DFT results

r2SCAN predicts that SrGaH5 (Pnma) has a formation energy per atom of -0.3 eV per atom. r2SCAN+rVV10 gives Si3AsTe6 (No. 11) a shear elastic modulus of 14 GPa and an E-modulus of 35 GPa. r2SCAN+U predicts that rutile-type ferrous fluoride has a shear elastic modulus of 34 GPa and an E-modulus of 93 GPa. r2SCAN+rVV10 predicts that IrNi2Sc3 (No. 164) has a net magnetization of 0.0 Bohr magnetons per atom. r2SCAN gives AlHf2Si2 (No. 71) a formation energy per atom of -0.7 eV per atom. r2SCAN predicts that W3Pr2O12 (No. 15) has a surface oxygen vacancy formation energy of 4.75 eV. r2SCAN+rVV10 predicts that CsDyZnSe3 (Cmcm) has a compression modulus of 30 GPa. HSE06 gives ScInAs2O8 (No. 12) a volume of 13 Å³ per atom. HSE06 gives BiLuSrBaO6 (No. 7) a theoretical bandgap energy of 3.4 eV. r2SCAN predicts that ScNi2As2 (P4/nmm) has a theoretical bandgap energy of 0.0 eV. r2SCAN+rVV10 predicts that LiGaC2O6 (No. 148) has a volume of 9 Å³ per atom. r2SCAN+U+rVV10 gives UNiSr2O6 (No. 14) a compression modulus of 135 GPa. RPBE predicts that Ti2ZnN (Cmcm) (remark: +0.83 eV on another face) has a RPBE adsorption energy difference ΔE_H − ΔE_OH of 0.26 eV. the study of adsorption in HSE06+D4 (starting from r2SCAN's structures) gives a (10-12)-oriented MoHf2C3 surface (No. 164) an adsorption energy ΔE_O calculated with HSE06+D4 of -0.24 eV. r2SCAN+rVV10 gives Ta8TlCs15I48 (No. 8) a net magnetization of 0.1 Bohr magnetons per atom. r2SCAN predicts that Mn2La2O3Se2 (No. 139) has a density of 6.09 g/cc, an energy relative to competing phases of -5 meV/atom and a cohesive energy of 5.64 eV per atom.